DFT results

A vacant In site in c-In2O3 (In site with 6 O ligands, mean bond length 2.19 Å, net spin moment 2 μB when the charge is +1 and 1 μB when it is 0) was studied in HSE06 (remark: the same atoms are lower as another defect; the carrier changes its orbital on the way; the host also self-traps holes; such barriers missed their lab check, and real ones can be far lower), where its non-radiative hole-capture barrier by Marcus theory, starting from charge state 0 equals 0.00 eV. Within rev-vdW-DF2, MoOF3/Mo(111) (remark: this method missed its lab check on binding energies; some starts fell apart, so it may be short-lived) is found to have an adsorption free energy in the harmonic approximation at 200 °C and 10 Pa of -4.12 eV, an adsorption free energy in the harmonic approximation at 300 °C and 10 Pa of -3.81 eV and an adsorption free energy in the harmonic approximation at 400 °C and 10 Pa of -3.50 eV.